VPtNi (Imm2), (010) surface, 9.1 Å film; DFT (PBE); mean distance to the closest neighbouring atom: 2.528 angstrom; vertical distance between the film's topmost and bottommost nuclei: 7.362 angstrom; minimum atomic pair distance r_min: 2.474 angstrom
Pa3Sb4 (I-43d), La_Pa center, 1-in-12 replacement; DFT (r2SCAN); density of states within about 0.4 eV of the Fermi energy: 2.151 states/eV per atom
Sn3Se2Te (P-3m1), Br substituting for Te, 1 in 4; revTPSS (remark: doubtful: it includes the strain energy of another functional's geometry); energy of substitution: 0.14 eV
PtGe2 (Pnnm), Bi_Ge center, 1-in-16 replacement; LAK; density of states within about 0.4 eV of the Fermi energy: 0.314 states/eV per atom
In3GaSb4 (R3m), neutral In_Sb center (site 4 of 4), 32-site supercell, all Δμ = 0 relative to the elemental phases; DFT (PBEsol); defect formation energy: 1.20 eV
B12AsP (R3m), neutral B_P center, 56-site supercell, all Δμ = 0 relative to the elemental phases; MACE-MPA-0 (machine-learned potential); defect formation energy: 2.03 eV
beta-Ge3N4 (P63/m), (0001) surface, 7.8 Å film; DFT (PBE); theoretical band-gap energy: 0.63 eV
Cd2ZnSeTe2 (P3m1), As_Se center, 1-in-4 replacement; PET-OMat-S (machine-learned potential); energy of substitution: 1.50 eV